First-principles data

When SiH3Cl* → SiH3* + Cl* on NiSi(111) (Ni/Si-terminated) with 1.9 nm⁻² of preadsorbed acetylacetonate (1.54 nm² cell, acac: acetylacetonate) is calculated with rev-vdW-DF2 (remark: not checked against measurements), the reaction energy for separately adsorbed reactants and products is -1.09 eV.

We ran ωB97X-D3(BJ) on the abstraction saddle point of the gas-phase reaction Ta(CH3)3Cl2 + CF3 → Ta(CH2)(CH3)2Cl2 + CHF3 (along the doublet reaction coordinate) and found that its imaginary frequency magnitude is 1739 cm⁻¹, its net charge of the first reactant fragment from Hirshfeld population analysis is 0.02 e and its integrated spin density on the atoms of reactant 1 is 0.48.

When Mo substituting for Si at the (211) twin boundary in C11b WSi2 (one solute atom per 0.85 nm²) is calculated with RPBE (remark: not checked against measurements), the Rice-Wang strengthening energy per solute atom (positive = strengthening, negative = embrittling), solute in its most stable site on either fracture surface is 0.14 eV.

When one impact of a neutral 25 eV Ar atom on β-Si3N4(0001) (6.0 NH2/nm², 6.0 NH/nm²) after adding 5.3 HCl/nm² (normal incidence, aimed 0.1 Å from the highest Si atom, on a line passing 1.22 Å from an H 4.1 Å above the top and 0.33 Å from an H 3.1 Å above the top, slab at 0 K) is calculated with r²SCAN molecular dynamics (remark: not checked against measurements; one trajectory, not a mean), the angle of reflection θr of Ar relative to the normal is 24 degrees and the Ar scattering angle on reflection (0 = undeflected) is 156 degrees.

We ran r²SCAN ΔSCF on r²SCAN+rVV10 geometries on a surface Hf atom (bonded to 6 O, and to N of the adsorbate; 1.5 Å below the adsorbate-free surface's top heavy atom; one of 2 alike) beside the adsorbed product of the step O-H* + W(NtBu)2(NMe2)2 → O-W(NtBu)2(NMe2)* + HNMe2 on hydroxylated m-HfO2(-111) with terminal and bridging OH coverages of 2.3 and 2.3 nm⁻² (0.76 nm⁻² coverage) (remark: its lab check passed, but had no case like this; its calibration, in a metal, may not carry over; the product may have lower forms; less sure for a transition metal in a compound) and found that its Hf 4f7/2 BE (vs. E_vac of the adsorbate-free surface, one-point calibration to experiment) is 21.33 eV.

We ran DFT (r2SCAN) on an O atom (bonded to 1 In, 1 Ga and 1 Zn; 3.55 Å from the defect) at an O vacancy (charge +2; the missing O was bonded to 3 In and 1 Zn; nearest metals Zn at 2.0 Å, In at 2.2 Å, In at 2.6 Å, Zn at 2.8 Å and In at 3.2 Å) in amorphous multicomponent oxide with In, Ga and Zn cations in a mole ratio of 2:1:2 (remark: not checked against measurements; a learned potential made the glass; without the cell's charged background, about 0.2 eV higher per unit of positive charge; with the core hole its sign may differ) and found that its initial-state chemical shift of the O 1s binding energy from its mean in the defect-free film is -0.20 eV and its change in the atom's initial-state O 1s binding energy on introducing the defect is -0.10 eV.

When the band of the Ti-Cl stretch of Cl bonded to Ti (one mode per cell) at the reacting site before the step TiCl3* → TiCl2* + Cl* (earlier: TiCl4 dissociates at its bond to Cl) on clean Ru(0001) (computational cell 1.0 nm² in area) is calculated with rev-vdW-DF2 (remark: not checked against measurements), the infrared band strength per cell for out-of-plane polarisation is 28 km/mol.

When B incorporated on the P sublattice (BP) in InP (charge q = 0, 2S = 2, n_def = 1×10²⁰ cm⁻³) is calculated with r²SCAN + T-matrix and Boltzmann transport (remark: this method missed its lab check; leaves out scattering by the defect's spin or reorientation; rough, as its electronic state depends on the k-points; sensitive to a small gap between the defect's levels), the mean defect scattering rate of 0.5 THz phonons is 0.99 ns⁻¹, the mean defect scattering rate of 1 THz phonons is 250 ns⁻¹, the mean defect scattering rate of 1.5 THz phonons is 51 ns⁻¹, the mean defect scattering rate of 2 THz phonons is 59 ns⁻¹ and the mean defect scattering rate of 3 THz phonons is 52 ns⁻¹.

We ran r²SCAN+rVV10 on HfO2 in the tetragonal P42/nmc structure with Mg replacing 6.25% of the cations, charge-balanced by vacancies on 3.12% of the O sites (on a (111) polar-phase template at -2% epitaxial strain, in its own energetically favored orientation, one Hf30Mg2O62 quasirandom configuration) (remark: the tetragonal cell is distorted, and is tetragonal only on average) and found that its average effective coordination number of Mg is 4.9, its average bond length of Mg is 2.065 Å, its average effective coordination number of Hf is 6.4, its average bond length of Hf is 2.121 Å, its average effective coordination number of O is 3.3 and its average bond length of O is 2.119 Å.

When the gas-phase dissociative ionization e⁻ + MgPh2 → MgPh⁺ + Ph + 2 e⁻ is calculated with r²SCAN-D4//ωB97X-D3(BJ) (remark: not checked against measurements), the thermochemical threshold at 0 K is 9.43 eV.

We ran HSE06 on r²SCAN geometries on an O atom (bonded to 1 In, 2 Ga and 1 Zn; 3.87 Å from the defect) at interstitial H (charge -1; as a hydroxyl; nearest metals Zn at 2.4 Å, Ga at 2.6 Å, Zn at 2.6 Å, Ga at 2.7 Å and Zn at 2.8 Å) in amorphous In-Ga-Zn oxide (In:Ga:Zn = 1:1:4) (remark: such values missed their lab check; a learned potential made the glass; the structure isn't a minimum in HSE06; it may ionize in a larger cell; metals trap two of the electrons, and in HSE06 such forms are almost never as stable as charge +1; includes a lasting rearrangement of the glass) and found that its ¹⁷O NMR quadrupolar coupling parameter C_Q is -0.92 MHz.

We ran DD-PBE0 on HSE06 geometries on a Sc–N defect pair (Sc_Ga–N_i) in GaN (charge +2, spin 1/2, about Cs symmetry, nucleus: Ga with 4 N at 1.91 to 2.01 Å, 4.54 Å from the atom with the most spin, mean of 2 alike) and found that its atomic spin population (Voronoi partitioning) is 0.002 electrons.

We ran optB86b-vdW on r²SCAN geometries on Zr migration by the vacancy mechanism in Hf (P63/mmc) (on Hf's site, paired with a vacancy of Hf) (remark: the same calculation in r2SCAN missed its lab check on differences between solutes) and found that its activation energy for diffusion including vacancy formation, thermal equilibrium vacancies is 3.22 eV and its Ea for diffusion at constant cv is 0.90 eV.

We ran DFT (r2SCAN) on a Ga atom (bonded to 4 O at 1.79 to 1.91 Å) in amorphous In-Ga mixed oxide with a molar In-to-Ga ratio of 1:1 (no defects, quench #7) (remark: such values missed their lab check; a learned potential made the glass) and found that its nuclear quadrupole coupling constant C_Q of ⁷¹Ga is 20.8 MHz and its EFG asymmetry parameter η is 0.75.

When the complex formed by Mg incorporated on the Si sublattice and vanadium incorporated on the Si sublattice in 4H-SiC (4H polytype, charge +1, spin 1, on the hexagonal site of Si and the quasi-cubic site of Si, about Cs symmetry, nucleus: C with 3 Si at 1.85 to 1.86 Å and 1 Mg at 2.16 Å, 3.41 Å from the atom with the most spin) is calculated with hybrid DFT (HSE06), the smallest-magnitude principal value of the ¹³C hyperfine tensor is 2.99 MHz, the intermediate-magnitude principal value of the ¹³C hyperfine tensor is 4.16 MHz, the largest-magnitude principal value of the ¹³C hyperfine tensor is 53.6 MHz and the part of the ¹³C hyperfine constant a_iso due to core-electron spin polarization is -19.7 MHz.

When Si on As's site next to a vacancy of As in zinc-blende GaAs (F-43m) (charge +1, spin 1/2, about Cs symmetry, nucleus: Ga with 3 As at 2.40 Å, 4.34 Å from the atom with the most spin, mean of 2 alike) is calculated with PBEsol on HSE06 geometries (remark: this charge is never the stable one), the atomic spin population (Voronoi partitioning) is 0.094 electrons.

When a Be–Li defect pair (Be_Ga–Li_i) in beta-Ga2O3 (C2/m, no. 12) (charge +1, spin 1/2, on the Ga site with 4 O at a mean 1.84 Å, about Cs symmetry, nucleus: Be with 3 O at 1.56 to 1.58 Å and 1 Li at 2.34 Å, part of the defect, 2.74 Å from the atom with the most spin) is calculated with DD-PBE0 on HSE06 geometries, the ⁹Be Fermi contact parameter is 0.39 MHz, the dipolar hyperfine coupling constant T of ⁹Be (A∥ = a_iso + 2T) is -0.44 MHz, the beryllium-9 nuclear quadrupole coupling constant (NQCC) is 2.06 MHz and the atomic spin population (Voronoi partitioning) is -0.002 electrons.

When a P antisite on the Ga site (PGa) in GaP (overall spin moment 1 μB when the defect charge is +1, 0 μB when it is 0) is calculated with hybrid DFT (HSE06) (remark: such energies were too low in their lab check), the classical (Franck-Condon) emission energy for radiative electron capture at charge +1 is 0.66 eV and the vertical photoionisation energy for hole release from charge state +1 is 1.59 eV.

We ran PBEsol on HSE06 geometries on a Ga–Mg defect pair (GaAl–MgAl) in theta-Al2O3 (charge 0, spin 1/2, on the Al site with 4 O at a mean 1.77 Å and the Al site with 6 O at a mean 1.93 Å, about C1 symmetry, nucleus: Mg with 6 O at 1.96 to 2.13 Å, part of the defect, 2.13 Å from the atom with the most spin) (remark: HSE06, which gave the structure, may spread the hole too far; the isotropic part lacks core polarization) and found that its ²⁵Mg isotropic hyperfine coupling constant is 1.46 MHz and its anisotropic ²⁵Mg hyperfine coupling constant b (A∥ = a + 2b) is -0.11 MHz.

We ran hybrid DFT (HSE06) on interstitial H near the Al2O3/InAs(001) interface, the InAs being In-terminated (7.1 Å into the InAs from interface 1, the upper cation-terminated (001) face of InAs against Al2O3, bonded to 1 As at charge +1, bonded to 1 In at charge -1) (remark: one site in one model; one charge is only metastable; this method missed its lab check; includes rebonding) and found that its optical (vertical) defect level for charge 0 → +1, referenced to the valence band edge of InAs is 0.58 eV, its Franck-Condon shift in the final state of the 0 → +1 charge transition is 0.76 eV and its mass-weighted atomic displacement on charge capture or emission, ΔQ (+1/0) is 9.2 amu^½ Å.

When antipolar orthorhombic Pbca ZrO2 with a tin cation fraction of 6.25% (on a (111) polar-phase template at -2% epitaxial strain, in its own energetically favored orientation, one Zr30Sn2O64 quasirandom configuration) is calculated with DFT (LDA) (remark: not checked against measurements), the theoretical bandgap (counting any defect levels) is 3.72 eV.

When the reaction Hf* + 4 F* + PMe3(g) → Hf vacancy + HfF4(PMe3)(g) at a top Hf atom (originally bonded to 6 F; already out on the surface, 6.3 Å from its lattice site) on fluorinated m-HfO2(-111) with 18.3 F/nm² (rebuilt surface, 1.31 nm² simulation cell) is calculated with HSE06-D3(BJ)//r²SCAN+rVV10 (remark: not checked against measurements; the surface has many rebuilt forms, and lower ones may exist; the surface is metastable, as it has a lower form), the overall reaction energy, normalized per atom removed is 1.49 eV.

When model-3 Si dangling bond (back-bonds: 2 Si, 1 O) near SiO2 on Si(001) (0.7 Å into the Si from interface 2, total charge 0, reaction: Si-H + HF → Si-F + H2) is calculated with RPBE (remark: one path at one site in one model; an end point may not be fully relaxed; the path dips below its end; the products have a lower arrangement; not checked against measurements), the reverse barrier is 1.28 eV and the reaction energy (negative = exothermic) is -0.09 eV.

When the etch step (*Ge)(*Si)(*SiH)Ge(OH) + H2O(g) → (*Si)(*SiH)Ge(OH)2 + *GeH (H2O breaking the Ge-Ge back bond) on (2×1) Si0.5Ge0.5(100) with one hydrogen atom chemisorbed on each atom of the surface dimers (at the Ge initially bonded to O (1.81 Å), Si (2.40 Å), Si (2.47 Å) and Ge (2.45 Å), breaking its 2.45 Å bond, 1.22 nm² cell) is calculated with HSE06-D3(BJ)//r²SCAN+rVV10 with a ωB97M-V cluster correction (remark: r2SCAN+rVV10 missed its lab check on barriers; one random arrangement of the alloy), the Ea (from the adsorbed state) is 1.95 eV, the ΔETS vs. isolated reactants is 1.47 eV and the reverse barrier is 0.91 eV.

When gaseous HfCl2(NEtMe) (name: dichloro(ethylmethylamido)hafnium) is calculated with binary-encounter-Bethe (BEB) theory on G0W0 levels//ωB97X-D3(BJ) (remark: not checked against measurements), the electron-impact ionisation rate coefficient for Maxwellian electrons at kT = 2 eV is 9.8e-16 m³/s, the electron-impact ionisation rate coefficient for Maxwellian electrons at kT = 3 eV is 6.3e-15 m³/s, the electron-impact ionisation rate coefficient for Maxwellian electrons at kT = 5 eV is 3.6e-14 m³/s and the electron-impact ionisation rate coefficient for Maxwellian electrons at kT = 10 eV is 1.7e-13 m³/s.

When the band of the Ir-H stretch of IrH bonded to 9 Ir and Si (one mode per cell) at the reacting site before the step SiH2Cl* → SiH2* + Cl* (earlier: SiH2Cl2 dissociates at its bond to Cl) on clean Ir(111) (computational cell 1.0 nm² in area) is calculated with r²SCAN+rVV10 (remark: one H had left the Si atom beforehand, which the equation doesn't show), the avg. bond length (stretching bonds) is 1.599 Å and the axial component of the bond's Cartesian interatomic force constant is 15.2 eV/Å².

When terbium-doped HfO2 in the polar Pca2_1 phase, Tb on 6.25% of cation sites with compensating V_O on 1.56% of O sites (σ = 0, single SQS configuration, Hf30Tb2O63) is calculated with hybrid DFT (HSE06) (remark: not checked against measurements), the one third of the trace of the optical dielectric tensor is 4.37.

We ran DFT (r2SCAN) on C_Si near the interface of SiO2 with the polar (0001) and (000-1) faces of 4H-SiC (interface 1 between 4H-SiC (Si face, (0001)) and amorphous SiO2, 2.1 Å into the SiO2, 4 O nearest neighbours) (remark: one site in one model; one charge is only metastable; includes a wider rearrangement of the stack; the same calculation in HSE06 missed its lab check) and found that its +1/0 trap level above the valence band edge of 4H-SiC is -1.57 eV.

When an O atom (bonded to 4 Zn; 3.41 Å from the defect) (the lower in coupling of 2 such) at interstitial H (charge +1; as a hydroxyl; nearest metals Zn at 2.2 Å, Zn at 2.4 Å, Zn at 2.6 Å, Zn at 2.7 Å and In at 2.8 Å) in amorphous In-Zn mixed oxide with a molar In-to-Zn ratio of 1:5 is calculated with LAK on r²SCAN geometries (remark: such values missed their lab check; a learned potential made the glass), the ¹⁷O NMR quadrupolar coupling parameter C_Q is -0.97 MHz.

We ran TASK on an O vacancy near the interface of Al2SiO5 on GaN(0001) (3.3 Å into the amorphous Al2SiO5 from interface 1, the Ga face, (0001), of GaN against Al2SiO5, at a site bonded to 2 Al + 1 Si) (remark: one site in one model; includes a wider rearrangement of the stack; not converged with the cell's size; a lower structure may be missing; the same calculation in HSE06 missed its lab check) and found that its U_eff (q = +1) is -2.96 eV.

We ran hybrid DFT (HSE06) on Ca incorporated on the Ti sublattice (CaTi) in cubic SrTiO3 (remark: a further charge may be stable) and found that its most positive stable charge state is 0.00 e and its minimum stable charge q_min is -2 e.

We ran HSE06 on r²SCAN geometries on a Zn atom (bonded to 4 O; to 5 O without the defect; 3.90 Å from the defect) at an O vacancy (charge +2; the missing O was bonded to 2 In and 1 Zn; nearest metals In at 2.4 Å, In at 2.4 Å, Zn at 2.7 Å, Zn at 3.0 Å and Zn at 3.4 Å) in amorphous In-Zn mixed oxide with a molar In-to-Zn ratio of 1:3 (remark: such values missed their lab check; a learned potential made the glass) and found that its nuclear quadrupole coupling constant C_Q of ⁶⁷Zn is -15.0 MHz.